Simulation summary

| crystal | space group | theory | remark | mixing energy relative to Ga<sub>2</sub>S<sub>2</sub>Te and Ga<sub>2</sub>S<sub>2</sub>Se in the R-3m structure [meV per atom] |
|---|---|---|---|---|
| Ga<sub>6</sub>S<sub>6</sub>SeTe<sub>2</sub> | C2/m, #12 | LDA | doubtful: it includes the strain energy of another functional's geometry | 9.448 |